Simulation summary

PBEsol predicts that MgLiBi (F-43m) has a calculated density of 5.884 g cm⁻³, an average nearest-neighbor distance ⟨dNN⟩ of 2.803 Å, an a-axis lattice constant of 6.473 Å and a mean distance d_avg of the 8 nearest atoms from the Li site of 2.803 Å. In experiments on it, a = 6.76 Å (antifluorite type).
PBEsol gives ZrAl (P4/mmm) a calculated density of 5.223 g cm⁻³, an average nearest-neighbor distance ⟨dNN⟩ of 2.969 Å, a mean nearest-neighbour (NN) distance of zirconium for a coordination number of 12 of 2.985 Å and a mean nearest-neighbour (NN) distance of aluminum for a coordination number of 12 of 2.985 Å. When ZrAl (Cmcm) is measured, the density is 5.022 g/cm³ (X-ray density).
PBEsol predicts that Ta2VCN2 (P3m1) has a calculated density of 12.36 g cm⁻³, an average nearest-neighbor distance ⟨dNN⟩ of 2.156 Å, an a-axis lattice constant of 2.902 Å, a unit cell dimension c of 8.342 Å and a mean distance d_avg of the 6 nearest atoms from the V site of 2.123 Å.
PBEsol predicts that Rb2BrCl (P4/mmm) has a calculated density of 3.151 g cm⁻³, an average nearest-neighbor distance ⟨dNN⟩ of 3.354 Å, a mean nearest-neighbour (NN) distance of chlorine for a coordination number of 6 of 3.354 Å and a mean nearest-neighbour (NN) distance of bromine for a coordination number of 6 of 3.354 Å.
PBEsol predicts that Ga2AlPN2 (I-4m2) has a calculated density of 4.624 g cm⁻³, an average nearest-neighbor distance ⟨dNN⟩ of 2.017 Å, an a-axis lattice constant of 3.410 Å, a unit cell dimension c of 13.92 Å and a mean distance d_avg of the 4 nearest atoms from the N site of 1.975 Å.
PBEsol predicts that TiTaNb2 (P4mm) has a calculated density of 9.980 g cm⁻³, an average nearest-neighbor distance ⟨dNN⟩ of 2.811 Å, an a-axis lattice constant of 3.257 Å, a unit cell dimension c of 6.503 Å and a Nb-site bond distance averaged over the first neighbor shell of 2.932 Å.
PBEsol gives LaNiO3 (R-3c) a calculated density of 7.450 g cm⁻³, an average nearest-neighbor distance ⟨dNN⟩ of 2.022 Å, an a-axis lattice constant of 5.416 Å, a unit cell dimension c of 12.93 Å and a mean distance d_avg of the 6 nearest atoms from the Ni site of 1.918 Å. Experimentally, LaNiO3 (R-3c) has a density of 7.212 g/cm³ (perovskite, from unit-cell volume) and a = 3.84 Å (pseudocubic perovskite).
PBEsol gives CdZnSe2 (P3m1) a calculated density of 5.522 g cm⁻³, an average nearest-neighbor distance ⟨dNN⟩ of 2.494 Å, an a-axis lattice constant of 4.128 Å, a unit cell dimension c of 6.840 Å and a mean distance d_avg of the 4 nearest atoms from the Cd site of 2.606 Å.